Simulation summary

CCOH adsorbed on Al/Ru-terminated RuAl(110)
functional: rev-vdW-DF2
sum of net atomic Bader charges over the adsorbate: -0.70 e
adsorption-induced work function shift Δφ for a surface area of 1.01 nm² per adsorbate: -0.18 eV
ω_max of the adsorbate (harmonic): 3592 cm⁻¹

adsorbed PtO(CH2CHCH2) on Pt(111)
functional: rev-vdW-DF2
sum of net atomic Bader charges over the adsorbate: -0.39 e
adsorption-induced work function shift Δφ for a surface area of 1.29 nm² per adsorbate: -0.71 eV
ω_max of the adsorbate (harmonic): 3089 cm⁻¹

atomic N adsorbed on graphite(0001), surface coverage 0.77 /nm²
functional: r²SCAN+rVV10
adsorbate charge state from Bader charge analysis (net charge, electron gain negative): -0.56 e
change in work function on adsorption (ΔΦ): 0.35 eV
adsorbate spin magnetic moment from Hirshfeld partitioning (absolute value): 0.75 μ_B

H2 adsorbed on Al-terminated Al3Ti(110) precovered with 17.1 Al per nm², 1.4 nm² cell
functional: rev-vdW-DF2
sum of net atomic Bader charges over the adsorbate: -0.02 e
ΔΦ_ads: -0.02 eV
ω_max of the adsorbate (harmonic): 4275 cm⁻¹

MgCp2 adsorbed on fluorinated rutile SnO2(110), with 4.7 terminal F and 4.7 bridging F per nm², undissociated, 0.78 molecules/nm²
functional: r²SCAN+rVV10
remark: partly dissociated, with a bond stretched by over 18%; the gap nearly closes, so it's sensitive to the cell and method; at best metastable, as a reacted form is lower in r2SCAN+rVV10
adsorbate charge state from Bader charge analysis (net charge, electron gain negative): 1.15 e
ΔE_vac on adsorption: -2.51 eV
adsorbate spin magnetic moment from Hirshfeld partitioning (absolute value): 0.83 μ_B

O3 adsorbed on Ru(0001) precovered with 1.3 cod per nm², 1.59 nm² cell, cod: 1,5-cyclooctadiene
functional: rev-vdW-DF2
remark: includes a transfer of charge that depends on the cell, and is probably overstated; an adsorbed state may be short-lived; only a state on top of the layer, and a chemisorbed one may have been missed; it may split as it lands
sum of net atomic Bader charges over the adsorbate: -0.56 e
ΔΦ_ads: 1.13 eV
ω_max of the adsorbate (harmonic): 1023 cm⁻¹

W(NtBu)2(NMe2)2 adsorbed on fluorinated bixbyite In2O3(111), with 3.4 bridging F per nm², coverage 0.56 per nm², intact
functional: r²SCAN+rVV10
remark: a bond of the surface opens
adsorbate charge state from Bader charge analysis (net charge, electron gain negative): 0.30 e
ΔE_vac on adsorption: -1.04 eV

SiH3CH3 adsorbed on Si-terminated C54-TiSi2(111) precovered with 1.7 C6H6 per nm², 1.82 nm² cell
functional: rev-vdW-DF2
remark: an adsorbed state may be short-lived
sum of net atomic Bader charges over the adsorbate: -0.50 e
ΔΦ_ads: 0.04 eV
ω_max of the adsorbate (harmonic): 3013 cm⁻¹